Calculated properties

With HSE06, we obtain for manganese incorporated on the gallium sublattice paired with interstitial hydrogen (Mn(Ga)–H(i)) in alpha-gallium(III) nitride (charge +1, spin 2, about Cs symmetry, nucleus: Mn with 4 N at 1.89 to 2.43 Å, 1 H at 1.94 Å and 2 Ga at 2.72 Å, part of the defect and with the most spin) (remark: transition-metal guests' couplings missed their lab check; the orbital term is left out, and may be large) a lowest-magnitude ⁵⁵Mn principal HFCC A_ii of -0.17 MHz, a ⁵⁵Mn principal HFCC A_ii (intermediate in magnitude) of 8.40 MHz, a ⁵⁵Mn hyperfine matrix eigenvalue with the largest absolute value of 67.5 MHz and a core-polarization (CP) term of the ⁵⁵Mn isotropic HFCC of -228 MHz.